## OH-terminated α-cristobalite SiO2(101) with 4.9 OH nm⁻² as single silanols, reaction O-H* + WCl6 → O-WCl5* + HCl (first ligand exchange), 1.63 nm² surface cell
r2SCAN+rVV10 results
remark: this method missed its lab check on barriers; a lower path may exist
E(TS) − E(adsorbed reactants): 0.84 eV
energy of the activated complex with the isolated reactants taken as zero: 0.31 eV
ΔE‡_rev (adsorbed products → TS): 1.19 eV
effective barrier with desorption included (largest climb from any state to a later one along the reaction path): 0.84 eV

## Si(100)-(2×1), with one F on each dimer atom, etch step (*Si)2(*SiF)GeF + F(g) → (*Si)(*SiF)GeF2 + *Si• (F• breaking the Ge-Si back bond, from the Ge side; Ge in place of the reacting Si atom), 1.18 nm² cell
r2SCAN+rVV10 results
remark: this method missed its lab check on barriers; no saddle was found; semilocal DFT tends to lower or remove radicals' barriers
reaction barrier with respect to the path's starting point: 0.00 eV

## otherwise bare Ge(001)-(2×1), reaction CH3* + H* → CH4(g) (recombinative desorption) at neighbouring atoms of two dimers in one row (Ge-CH3 and Ge-H), surface cell area 2.56 nm²
RPBE//r2SCAN+rVV10 results
remark: r2SCAN+rVV10 missed its lab check on barriers
energy barrier: 2.57 eV
ΔE‡_rev (adsorbed products): 2.27 eV